* SiGe [Pmma]: GGA-PBE lowest optical-branch frequency at the BZ center (negative for an imaginary mode) 100.1 cm⁻¹
* Zn2SeS [P-4m2], +1% biaxial strain in the (001) plane: Stillinger-Weber (force field) lowest optical-branch frequency at the BZ center (negative for an imaginary mode) 138.6 cm⁻¹
* Sn3SiC4 [P-43m], +0.75% biaxial strain in the (001) plane: GGA-PBEsol lowest optical-branch frequency at the BZ center (negative for an imaginary mode) 137.7 cm⁻¹, average ε∞ 9.354, polarization-averaged long-wavelength refractive index 3.058
* wurtzite AlAs [P63mc]: GGA-PBE lowest optical-branch frequency at the BZ center (negative for an imaginary mode) 70.86 cm⁻¹
* PbCaVO4 [I4mm]: PET-OMat-S (machine-learned potential) lowest optical-branch frequency at the BZ center (negative for an imaginary mode) 36.05 cm⁻¹
* CoCuAl [I4mm]: GGA-PBEsol lowest optical-branch frequency at the BZ center (negative for an imaginary mode) 210.1 cm⁻¹
* In2AsSb [P3m1]: GGA-PBEsol lowest optical-branch frequency at the BZ center (negative for an imaginary mode) 31.83 cm⁻¹
* Ge2Si [I-4m2], +1% biaxial strain in the (001) plane: GGA-PBEsol lowest optical-branch frequency at the BZ center (negative for an imaginary mode) 79.46 cm⁻¹